Calculated properties

According to r²SCAN+rVV10, the yttrium bismuth selenide Y3BiSe6 (space group Cmc2_1) has an electron occupation of the 4d subshell per yttrium atom of 1.8, an electron occupation of the 6s subshell per bismuth atom of 1.9, a centre of gravity of the occupied Bi 6s states with respect to the top of the valence band of -10.48 eV, an electron occupation of the 6p subshell per bismuth atom of 2.3, an electron occupation of the 4p subshell per selenium atom of 4.7 and a centre of gravity of the occupied Se 4p states with respect to the top of the valence band of -2.22 eV.

According to r2SCAN meta-GGA, Sc2Se2S (space group C2/m) has an electron occupation of the 3d subshell per scandium atom of 1.6, an electron occupation of the 4p subshell per selenium atom of 4.7, a centre of gravity of the occupied Se 4p states with respect to the top of the valence band of -2.22 eV, an electron occupation of the 3p subshell per sulfur atom of 4.8 and a centre of gravity of the occupied S 3p states with respect to the top of the valence band of -2.63 eV.

According to r2SCAN meta-GGA, the magnesium aluminum chromium sulfide MgAlCrS4 (space group Imma) has an electron occupation of the 3p subshell per aluminum atom of 1.6, an electron occupation of the 3d subshell per chromium atom of 4.6, a centre of gravity of the occupied Cr 3d states with respect to the top of the valence band of -2.00 eV, an electron occupation of the 3p subshell per sulfur atom of 4.9 and a centre of gravity of the occupied S 3p states with respect to the top of the valence band of -2.53 eV.

According to r2SCAN meta-GGA, Pt5GeAs (space group P4/mmm) has an electron occupation of the 5d subshell per platinum atom of 9.0, an EF-referenced center of mass of the occupied Pt 5d partial DOS of -3.78 eV, an electron occupation of the 4s subshell per germanium atom of 1.6, an EF-referenced center of mass of the occupied Ge 4s partial DOS of -9.23 eV, an electron occupation of the 4p subshell per germanium atom of 2.6 and an EF-referenced center of mass of the occupied Ge 4p partial DOS of -5.52 eV.

At the r2SCAN meta-GGA level, the Mg-Ga-Sn compound Mg6GaSn2 (space group Immm) shows an electron occupation of the 4s subshell per gallium atom of 1.6, an EF-referenced center of mass of the occupied Ga 4s partial DOS of -6.29 eV, an electron occupation of the 4p subshell per gallium atom of 4.0, an EF-referenced center of mass of the occupied Ga 4p partial DOS of -1.70 eV, an electron occupation of the 5s subshell per tin atom of 1.7 and an EF-referenced center of mass of the occupied Sn 5s partial DOS of -7.48 eV.

According to r2SCAN meta-GGA, the hafnium iridium nitride Hf6IrN (space group P-1) has an electron occupation of the 5d subshell per hafnium atom of 2.9, an EF-referenced center of mass of the occupied Hf 5d partial DOS of -2.18 eV, an electron occupation of the 5d subshell per iridium atom of 7.9, an EF-referenced center of mass of the occupied Ir 5d partial DOS of -3.59 eV, an electron occupation of the 2p subshell per nitrogen atom of 4.1 and an EF-referenced center of mass of the occupied N 2p partial DOS of -5.31 eV.

According to r2SCAN meta-GGA, AuScOSe (space group P222_1) has an electron occupation of the 4p subshell per selenium atom of 4.6 and a centre of gravity of the occupied Se 4p states with respect to the top of the valence band of -2.92 eV.

According to r2SCAN meta-GGA, Ba2Cr3As2O2 (space group I4/mmm) has an electron occupation of the 4p subshell per arsenic atom of 4.2, an EF-referenced center of mass of the occupied As 4p partial DOS of -2.81 eV, an electron occupation of the 2p subshell per oxygen atom of 5.2 and an EF-referenced center of mass of the occupied O 2p partial DOS of -3.89 eV.

According to r2SCAN meta-GGA, the Pd-Au-Sn compound PdAuSn4 (space group P4/mmm) has an electron occupation of the 5p subshell per tin atom of 2.5 and an EF-referenced center of mass of the occupied Sn 5p partial DOS of -3.65 eV.

According to r2SCAN meta-GGA, the strontium calcium molybdenum oxide SrCa2MoO6 (space group P2_1/c) has an electron occupation of the 4d subshell per molybdenum atom of 3.3, a centre of gravity of the occupied Mo 4d states with respect to the top of the valence band of -3.97 eV, an electron occupation of the 2p subshell per oxygen atom of 5.1 and a centre of gravity of the occupied O 2p states with respect to the top of the valence band of -1.78 eV.

According to r²SCAN+rVV10, WMo3Se4S4 (space group P3m1) has an electron occupation of the 5d subshell per tungsten atom of 4.9, an electron occupation of the 4d subshell per molybdenum atom of 5.2, a centre of gravity of the occupied Mo 4d states with respect to the top of the valence band of -3.21 eV, an electron occupation of the 4p subshell per selenium atom of 4.2, a centre of gravity of the occupied Se 4p states with respect to the top of the valence band of -3.44 eV and an electron occupation of the 3p subshell per sulfur atom of 4.3.

According to r2SCAN meta-GGA, the tantalum gold sulfide Ta5AuS (space group F-43m) has an electron occupation of the 5d subshell per tantalum atom of 4.0, an EF-referenced center of mass of the occupied Ta 5d partial DOS of -2.45 eV, an electron occupation of the 5d subshell per gold atom of 9.4, an EF-referenced center of mass of the occupied Au 5d partial DOS of -5.66 eV, an electron occupation of the 3p subshell per sulfur atom of 4.4 and an EF-referenced center of mass of the occupied S 3p partial DOS of -6.66 eV.

According to r2SCAN meta-GGA, the lutetium platinum boride LuPt2B (space group P6_222) has an electron occupation of the 5d subshell per lutetium atom of 2.1, an EF-referenced center of mass of the occupied Lu 5d partial DOS of -3.38 eV, an electron occupation of the 4f subshell per lutetium atom of 14, an EF-referenced center of mass of the occupied Lu 4f partial DOS of -5.05 eV, an electron occupation of the 5d subshell per platinum atom of 8.8 and an EF-referenced center of mass of the occupied Pt 5d partial DOS of -4.10 eV.

According to r2SCAN meta-GGA, SrCaInSn (space group F-43m) has an electron occupation of the 5s subshell per indium atom of 1.7, an EF-referenced center of mass of the occupied In 5s partial DOS of -5.35 eV, an electron occupation of the 5p subshell per indium atom of 2.6, an EF-referenced center of mass of the occupied In 5p partial DOS of -1.61 eV, an electron occupation of the 5s subshell per tin atom of 1.7 and an EF-referenced center of mass of the occupied Sn 5s partial DOS of -7.18 eV.

According to r2SCAN meta-GGA, the cerium platinum hydride CePtH (space group Cmcm) has an electron occupation of the 5d subshell per cerium atom of 2.1, an EF-referenced center of mass of the occupied Ce 5d partial DOS of -3.34 eV, an electron occupation of the 4f subshell per cerium atom of 1.1, an EF-referenced center of mass of the occupied Ce 4f partial DOS of -0.63 eV, an electron occupation of the 5d subshell per platinum atom of 9.0 and an EF-referenced center of mass of the occupied Pt 5d partial DOS of -3.14 eV.

At the r2SCAN meta-GGA level, the holmium ruthenium germanide Ho3Ru2Ge3 (space group Cmcm) shows an electron occupation of the 5d subshell per holmium atom of 2.1, an EF-referenced center of mass of the occupied Ho 5d partial DOS of -2.32 eV, an electron occupation of the 4d subshell per ruthenium atom of 7.4, an EF-referenced center of mass of the occupied Ru 4d partial DOS of -2.20 eV, an electron occupation of the 4s subshell per germanium atom of 1.3 and an EF-referenced center of mass of the occupied Ge 4s partial DOS of -8.97 eV.

According to r2SCAN meta-GGA, the sodium scandium plutonium sulfide Na4ScPu3S8 (space group R-3m) has an electron occupation of the 3d subshell per scandium atom of 1.5, an electron occupation of the 6d subshell per plutonium atom of 2.0, an electron occupation of the 5f subshell per plutonium atom of 5.3, a centre of gravity of the occupied Pu 5f states with respect to the top of the valence band of -0.77 eV, an electron occupation of the 3p subshell per sulfur atom of 4.8 and a centre of gravity of the occupied S 3p states with respect to the top of the valence band of -3.08 eV.

At the r2SCAN meta-GGA level, SrScAu2 (space group Fm-3m) shows an electron occupation of the 3d subshell per scandium atom of 1.8, an EF-referenced center of mass of the occupied Sc 3d partial DOS of -1.83 eV, an electron occupation of the 5d subshell per gold atom of 9.7 and an EF-referenced center of mass of the occupied Au 5d partial DOS of -4.75 eV.

According to r2SCAN meta-GGA, the barium silver zinc germanide BaAgZnGe2 (space group I-4m2) has an electron occupation of the 4s subshell per germanium atom of 1.6, an EF-referenced center of mass of the occupied Ge 4s partial DOS of -8.43 eV, an electron occupation of the 4p subshell per germanium atom of 3.6 and an EF-referenced center of mass of the occupied Ge 4p partial DOS of -2.56 eV.

According to r2SCAN meta-GGA, dicobalt nitride (Co2N) (space group Pnnm) has an electron occupation of the 3d subshell per cobalt atom of 7.7, an EF-referenced center of mass of the occupied Co 3d partial DOS of -2.29 eV, an electron occupation of the 2p subshell per nitrogen atom of 4.2 and an EF-referenced center of mass of the occupied N 2p partial DOS of -7.26 eV.

According to r2SCAN meta-GGA, the rubidium lanthanum iridium oxide RbLa9Ir4O24 (space group I4/m) has an electron occupation of the 4p subshell per rubidium atom of 5.9, a centre of gravity of the occupied Rb 4p states with respect to the top of the valence band of -10.69 eV, an electron occupation of the 5d subshell per lanthanum atom of 1.1, a centre of gravity of the occupied La 5d states with respect to the top of the valence band of -3.94 eV, an electron occupation of the 4f subshell per lanthanum atom of 0.2 and a centre of gravity of the occupied La 4f states with respect to the top of the valence band of -2.88 eV.

According to r2SCAN meta-GGA, the Sr-Ag-Al-Sn compound Sr2Ag3Al4Sn (space group P-4m2) has an electron occupation of the 4d subshell per silver atom of 9.8, an EF-referenced center of mass of the occupied Ag 4d partial DOS of -5.48 eV, an electron occupation of the 3p subshell per aluminum atom of 2.5, an EF-referenced center of mass of the occupied Al 3p partial DOS of -2.53 eV, an electron occupation of the 5s subshell per tin atom of 1.3 and an EF-referenced center of mass of the occupied Sn 5s partial DOS of -7.93 eV.

According to r²SCAN+rVV10, Pb2Bi2Se2S3 (space group P-3m1) has an electron occupation of the 4p subshell per selenium atom of 4.4, a centre of gravity of the occupied Se 4p states with respect to the top of the valence band of -2.44 eV, an electron occupation of the 3p subshell per sulfur atom of 4.7 and a centre of gravity of the occupied S 3p states with respect to the top of the valence band of -2.67 eV.

According to r²SCAN+U, the lithium lanthanum cobalt oxide LiLa4CoO8 (space group Cmmm) has an electron occupation of the 2p subshell per oxygen atom of 4.9 and a centre of gravity of the occupied O 2p states with respect to the top of the valence band of -2.15 eV.

At the r²SCAN+rVV10 level, SrLaAgSe3 (space group Pnma) shows an electron occupation of the 4d subshell per silver atom of 9.8, a centre of gravity of the occupied Ag 4d states with respect to the top of the valence band of -3.83 eV, an electron occupation of the 5d subshell per lanthanum atom of 1.9, an electron occupation of the 4f subshell per lanthanum atom of 0.2, a centre of gravity of the occupied La 4f states with respect to the top of the valence band of -1.33 eV and an electron occupation of the 4p subshell per selenium atom of 4.9.

At the r²SCAN+rVV10 level, C16H15N3S2 (space group P-1) shows an electron occupation of the 2p subshell per carbon atom of 2.8, a centre of gravity of the occupied C 2p states with respect to the top of the valence band of -5.32 eV, an electron occupation of the 1s subshell per hydrogen atom of 0.7, a centre of gravity of the occupied H 1s states with respect to the top of the valence band of -6.38 eV, an electron occupation of the 2p subshell per nitrogen atom of 3.4 and a centre of gravity of the occupied N 2p states with respect to the top of the valence band of -5.16 eV.

According to r2SCAN meta-GGA, NaScMo2O8 (space group P-3m1) has an electron occupation of the 3d subshell per scandium atom of 1.1, a centre of gravity of the occupied Sc 3d states with respect to the top of the valence band of -2.62 eV, an electron occupation of the 4d subshell per molybdenum atom of 3.4, a centre of gravity of the occupied Mo 4d states with respect to the top of the valence band of -3.46 eV, an electron occupation of the 2p subshell per oxygen atom of 4.8 and a centre of gravity of the occupied O 2p states with respect to the top of the valence band of -1.75 eV.

At the r²SCAN+rVV10 level, Ba2IrSbN (space group P4/mmm) shows an electron occupation of the 5p subshell per barium atom of 6.0, an EF-referenced center of mass of the occupied Ba 5p partial DOS of -13.50 eV, an electron occupation of the 5d subshell per iridium atom of 7.6, an EF-referenced center of mass of the occupied Ir 5d partial DOS of -2.41 eV, an electron occupation of the 5s subshell per antimony atom of 1.8 and an EF-referenced center of mass of the occupied Sb 5s partial DOS of -8.42 eV.

At the r²SCAN+U level, the calcium yttrium nickel oxide CaYNiO4 (space group I4mm) shows an electron occupation of the 4d subshell per yttrium atom of 1.2, an EF-referenced center of mass of the occupied Y 4d partial DOS of -3.38 eV, an electron occupation of the 3d subshell per nickel atom of 8.0, an EF-referenced center of mass of the occupied Ni 3d partial DOS of -3.99 eV, an electron occupation of the 2p subshell per oxygen atom of 5.1 and an EF-referenced center of mass of the occupied O 2p partial DOS of -3.13 eV.

At the r²SCAN+rVV10 level, the cesium ruthenium selenide CsRuSe2 (space group C2/c) shows an electron occupation of the 5p subshell per cesium atom of 6.0, a centre of gravity of the occupied Cs 5p states with respect to the top of the valence band of -8.94 eV, an electron occupation of the 4d subshell per ruthenium atom of 7.0, a centre of gravity of the occupied Ru 4d states with respect to the top of the valence band of -3.03 eV, an electron occupation of the 4p subshell per selenium atom of 4.5 and a centre of gravity of the occupied Se 4p states with respect to the top of the valence band of -3.34 eV.

At the r²SCAN+rVV10 level, C10H12Br2O4 (space group P2_1/c) shows an electron occupation of the 4p subshell per bromine atom of 5.1 and a centre of gravity of the occupied Br 4p states with respect to the top of the valence band of -1.16 eV.

At the r2SCAN meta-GGA level, Nb2V2GeSi (space group P4mm) shows an electron occupation of the 4d subshell per niobium atom of 4.4, an EF-referenced center of mass of the occupied Nb 4d partial DOS of -2.62 eV, an electron occupation of the 3d subshell per vanadium atom of 4.0, an EF-referenced center of mass of the occupied V 3d partial DOS of -1.98 eV, an electron occupation of the 4s subshell per germanium atom of 1.3 and an EF-referenced center of mass of the occupied Ge 4s partial DOS of -9.87 eV.